Calculations on a neutral C interstitial defect in HfZr3P4 (Pm-3m, cubic) (simulation box of 32 atoms) with HSE06 yield a DOS within ~0.4 eV of E_F of 0.352 states/eV per atom.
Calculations on InSb2AlAs4 (I-4, tetragonal) with PBEsol yield a DOS within ~0.4 eV of E_F of 0.478 states/eV per atom.
Calculations on BaAu3Ga2 (P6/mmm, hexagonal) with PBEsol+D3(BJ) (remark: doubtful) yield a DOS within ~0.4 eV of E_F of 0.513 states/eV per atom.
Calculations on Ta2AlC MAX phase with r2SCAN+SOC yield a DOS within ~0.4 eV of E_F of 0.304 states/eV per atom.
Calculations on Pb incorporated on the Ag sublattice in Ba2AgZn4Al3 (P-4m2, tetragonal) (1-in-4 replacement) with SOGGA11 yield a DOS within ~0.4 eV of E_F of 0.515 states/eV per atom.
Calculations on Sb incorporated on the Al sublattice in L12 trinickel aluminide (1-in-8 replacement) with HSEsol yield a DOS within ~0.4 eV of E_F of 0.232 states/eV per atom, a spin polarization near the Fermi level of 8.18 % and a largest single-site spin moment (m_max) of 0.568 Bohr magnetons.
Calculations on V2CoNi2Si4 (P3m1) with HSE06 yield a DOS within ~0.4 eV of E_F of 0.292 states/eV per atom, a spin polarization near the Fermi level of -25.17 % and a largest single-site spin moment (m_max) of 1.073 Bohr magnetons.
Calculations on a neutral Li interstitial in ZrSnS3Te (P3m1) (24-atom cell) with rev-vdW-DF2 yield a DOS within ~0.4 eV of E_F of 0.267 states/eV per atom.
Calculations on Mn substituting for Ta in TaMoN (P4/nmm) (1 in 8) with PBEsol+SOC yield a DOS within ~0.4 eV of E_F of 0.336 states/eV per atom, a total spin magnetic moment of the cell of 3.866 Bohr magnetons, a largest single-site spin moment (m_max) of 3.647 Bohr magnetons and a max. abs. orbital moment on a single atom of 0.021 Bohr magnetons.
With vdW-DF3-opt1, we obtain for W incorporated on the Ta sublattice in TaRuPt2 (P4/mmm, tetragonal) (1-in-8 replacement) a DOS within ~0.4 eV of E_F of 0.546 states/eV per atom.
Calculations on a neutral Zr vacancy in ZrTa3C4 (R-3m, rhombohedral) (simulation box of 32 atoms) with mBEEF yield a DOS within ~0.4 eV of E_F of 0.272 states/eV per atom.
Calculations on a neutral La vacancy in LaTiO3 (P-1) (30-atom cell) with r2SCAN+SOC (remark: doubtful: the average over energy may be far from the value at the Fermi level itself, and can even change the other way) yield a DOS within ~0.4 eV of E_F of 0.158 states/eV per atom.